First-principles data

crystal, system, functional, shortest bond from adsorbate N to surface Cu [Å]
BuNH2 adsorbed on bare Cu(111), "coverage 1.14 per nm², intact", rev-vdW-DF2, 2.12